Formula & Space group & Case & Functional & Result \\
\hline
FeCo2Ni & R3m & - & LDA & density of electronic states g(E) within roughly 0.4 eV on either side of the Fermi level 1.376 states/eV per atom; near-E_F spin polarization -25.17 %; largest single-site spin moment (m_max) 2.050 Bohr magnetons \\
BaMg2PtAg & Fmm2 & - & r²SCAN & density of electronic states g(E) within roughly 0.4 eV on either side of the Fermi level 0.429 states/eV per atom \\
EuCd2Sb2 & P-3m1 & - & SOGGA & density of electronic states g(E) within roughly 0.4 eV on either side of the Fermi level 1.320 states/eV per atom; near-E_F spin polarization 94.22 %; largest single-site spin moment (m_max) 6.607 Bohr magnetons \\
PbSi5Ge6 & P3m1 & Bi substituting for Ge (site 2 of 6), 1 in 18 & SG4 & density of electronic states g(E) within roughly 0.4 eV on either side of the Fermi level 0.269 states/eV per atom \\
Hf2CrIn & P4/mmm & V_Cr×, 32-atom supercell & r²SCAN & density of electronic states g(E) within roughly 0.4 eV on either side of the Fermi level 0.660 states/eV per atom \\
RuIr6Ni & P4/mmm & Ir_Ni×, 32-atom supercell & optPBE-vdW & density of electronic states g(E) within roughly 0.4 eV on either side of the Fermi level 1.006 states/eV per atom \\
ScRh2Pt & P4/mmm & Ag substituting for Rh, 12.5% Ag & OFR2 & density of electronic states g(E) within roughly 0.4 eV on either side of the Fermi level 0.894 states/eV per atom \\
Mo3RuN4 & P-6m2 & - & r2SCAN+D3(BJ) & density of electronic states g(E) within roughly 0.4 eV on either side of the Fermi level 0.537 states/eV per atom \\
NiAs-type SnCu & P63/mmc & In_Sn, In doping level: 12.5% & BEEF-vdW & density of electronic states g(E) within roughly 0.4 eV on either side of the Fermi level 0.380 states/eV per atom \\
BiIn2Sb3Te9 & P1 & F_i×, 30-atom supercell & SG4 & density of electronic states g(E) within roughly 0.4 eV on either side of the Fermi level 0.364 states/eV per atom \\
ordered Ba0.25Sr0.75MgAg & Amm2 & - & GGA-PBEsol & density of electronic states g(E) within roughly 0.4 eV on either side of the Fermi level 0.637 states/eV per atom; ΔE_mix vs. I4/mmm BaMgAg and I4/mmm SrMgAg 1.468 meV atom⁻¹ \\
Ni6InSb & P-6m2 & V_Ni× (site 1 of 2), 24-atom supercell & LDA & density of electronic states g(E) within roughly 0.4 eV on either side of the Fermi level 0.917 states/eV per atom \\
TaMo2S6 & - & sheet & HSE & density of electronic states g(E) within roughly 0.4 eV on either side of the Fermi level 0.195 states/eV per atom \\
rock-salt TiN & - & Pt_Ti, on 1 of 27 sublattice sites & vdW-DF3-opt2 & density of electronic states g(E) within roughly 0.4 eV on either side of the Fermi level 0.467 states/eV per atom \\
HfVO4 & Pmc21 & - & LDA & density of electronic states g(E) within roughly 0.4 eV on either side of the Fermi level 0.280 states/eV per atom; near-E_F spin polarization 62.51 %; largest single-site spin moment (m_max) 0.950 Bohr magnetons \\
Hf3IrAu2Al3 & P31m & - & HSE & density of electronic states g(E) within roughly 0.4 eV on either side of the Fermi level 0.390 states/eV per atom \\